1. S substituted for one N atom 4.3 Å below the TiN(100) surface: rev-vdW-DF2 height of S above the clean surface's top atoms -4.23 Å, displacement of S from the lattice site 0.06 Å, distance from S to the nearest Ti 2.29 Å, Bader charge of S -1.23 e, largest displacement of a host atom 0.27 Å
2. atomic S on the Al-terminated γ-TiAl(110) surface, indices of the four-atom cell, 1.5 S atoms/nm², most stable site: rev-vdW-DF2 height of S above the clean surface's top atoms 0.83 Å, distance from S to the nearest Al 2.35 Å, distance from S to the nearest Ti 2.53 Å, Bader charge of S -1.47 e
3. S adsorbed on Ta(110), 1.6 × 10¹⁴ S atoms/cm², lowest-energy position: rev-vdW-DF2 height of S above the clean surface's top atoms 1.70 Å, distance from S to the nearest Ta 2.43 Å, Bader charge of S -1.00 e
4. S substituting for one Sc atom at a depth of 4.8 Å in Sc-terminated ScSi(010), cell axes ordered c < a < b, S displaced from the lattice site after relaxation: rev-vdW-DF2 height of S above the clean surface's top atoms -3.69 Å, displacement of S from the lattice site 1.14 Å, distance from S to the nearest Si 2.16 Å, Bader charge of S -1.31 e, largest displacement of a host atom 0.55 Å
5. interstitially dissolved sulfur just under the stepped (321) face of molybdenum, 1.8 S/nm², most stable site at a depth of 2.15–4.3 Å: rev-vdW-DF2 (remark: metastable, as a structure with a displaced host atom lies over 1 eV lower) height of S above the clean surface's top atoms -5.10 Å, distance from S to the nearest Mo 2.16 Å, Bader charge of S -1.09 e
6. Ni/Si-terminated NiSi(010) with one Si atom 1.6 Å below the surface replaced by S, b < a < c setting: rev-vdW-DF2 (remark: metastable, as the impurity lies lower away from the site) height of S above the clean surface's top atoms -1.57 Å, displacement of S from the lattice site 0.08 Å, distance from S to the nearest Ni 2.18 Å, Bader charge of S -0.54 e, largest displacement of a host atom 0.13 Å
7. single S_Si substitutional defect in the first atomic layer of tetragonal MoSi2(110) with mixed Mo/Si termination, S shifts off the site during geometry optimization: rev-vdW-DF2 height of S above the clean surface's top atoms 1.17 Å, displacement of S from the lattice site 1.67 Å, distance from S to the nearest Si 2.13 Å, distance from S to the nearest Mo 2.55 Å, Bader charge of S -1.06 e, largest displacement of a host atom 0.28 Å